Formula  Case  Method  Remark  Result
W at the Σ11 (332)[1-10] symmetric tilt grain boundary in bcc Mo  substituting for Mo, 1.07 solute atoms per nm²  LAK + Landauer transport  the same calculation in r2SCAN missed its lab check on pure metals' clean boundaries; the solute hardly binds there; the solute's site lies off the boundary plane; may not be converged  impurity-induced excess boundary resistance (resistance × area) 0.008 fΩ m²; area-normalized resistance 0.965 fΩ m²; mean electron reflectivity 52.8 %; Landauer conductance divided by cross-sectional area 0.5467 ×10¹⁵ S/m²
gas-phase dissociative electron attachment e⁻ + AlH2(tBu) → AlH2⁻ + tBu  -  r2SCAN-D4//ωB97X-D3(BJ)  not checked against measurements  thermochemical threshold at 0 K 1.61 eV
amorphous InGaZnO$_4$  O atom (bonded to 2 In and 2 Zn; 3.32 Å from the defect) at an O vacancy holding one H (charge -1; as H on metal; the missing O was bonded to 2 In and 1 Ga; nearest metals Ga at 2.1 Å, Ga at 2.3 Å, In at 2.6 Å, In at 2.8 Å and In at 3.5 Å)  DFT-r2SCAN  not checked against measurements; a learned potential made the glass; it may ionize in a larger cell; metals trap two of the electrons, and in HSE06 such forms are almost never as stable as charge +1; without the cell's charged background, about 0.2 eV higher per unit of positive charge; with the core hole its sign may differ  initial-state O 1s core-level binding energy shift relative to the O average in the defect-free film 0.00 eV; O 1s binding energy shift in the initial-state approximation, relative to the same atom without the defect -0.41 eV
Ir(111)-(2×2)-O (θ = 1/4, fcc sites)  Al atom (in CH3Al; bonded to C, and to O and 2 Ir of the surface) of reacted AlHMe2 (split into CH3Al (on Ir and O), H (on Ir) and CH3 (on O)), coverage 0.98 × 10¹⁴ cm⁻²  RPBE ΔSCF on r2SCAN+rVV10 geometries  not checked against measurements; other products may be lower  core-level Al 2p3/2 binding-energy shift (relative to Al bonded to H and 2 C in gaseous AlHMe2, after adding the adsorbate-free surface's work function) -1.62 eV